(001)-oriented Ti2Cu3 surface [P4/nmm, No. 129]; PBEsol; surface energy 2.26 J/m²
(111)-oriented Th2Al3Si surface [Pmm2, No. 25]; r²SCAN; surface energy 1.14 J/m²
K2SrTa2O7 [I4/mmm], (001) surface; r²SCAN; surface energy 0.24 J/m²
(0001)-oriented NaCaP surface [P-62m, No. 189]; r²SCAN; surface energy 0.85 J/m²
Sc3MgC4 [Immm], (110) surface; r²SCAN; surface energy 1.52 J/m²
Fe4CoAl [P3m1], (12-32) surface; r²SCAN; surface energy 2.56 J/m²
PrFeCo4 [P-6m2], (10-10) surface; r²SCAN; surface energy 1.69 J/m²
(01-18)-oriented Fe6Ga surface [R-3m, No. 166]; r²SCAN; surface energy 2.36 J/m²
(001)-oriented Ti4CN surface [P21/c, No. 14]; r²SCAN; surface energy 2.79 J/m²
C11H15BF2 [P-1], (001) surface; r2SCAN+rVV10; surface energy 0.12 J/m²
(0001)-oriented LaRh3PtB surface [P6/mmm, No. 191]; r²SCAN; surface energy 1.73 J/m²
CeCrN2 [Pnma], (001) surface; r²SCAN (remark: may be polar); surface energy 2.03 J/m²
(210)-oriented HfMnGe surface [Pnma, No. 62]; r²SCAN; surface energy 1.68 J/m²
(11-20)-oriented Th3AsN3 surface [R3m, No. 160]; r²SCAN; surface energy 1.22 J/m²
Nb3O [R-3c], (10-11) surface; r²SCAN; surface energy 2.14 J/m²
(0001)-oriented ZnMoN2 surface [P63mc, No. 186]; r²SCAN; surface energy 2.19 J/m²